First-principles data

- CdTe(110)/YIr2 interface: DFT (r2SCAN) interfacial energy 0.25 J/m^2
- Ni3Ge on AlGaN2(0001): DFT (r2SCAN) interfacial energy 1.78 J/m^2
- Si(001)/Rh2Si interface, with interfacial W: DFT (r2SCAN) interfacial energy 0.53 J/m^2
- SiGe(110)/YPt3 interface: DFT (r2SCAN) interfacial energy -0.46 J/m^2
- O-terminated diamond(110)/AuCu3 interface: DFT (r2SCAN) interfacial energy 1.93 J/m^2
- c-BN(001)/Nb interface: DFT (r2SCAN) interfacial energy 3.17 J/m^2
- 3C-SiC(110)/Y5Ge3 interface: DFT (r2SCAN) interfacial energy 1.64 J/m^2
- c-BN(001)/YCu2 interface: DFT (r2SCAN) interfacial energy 3.07 J/m^2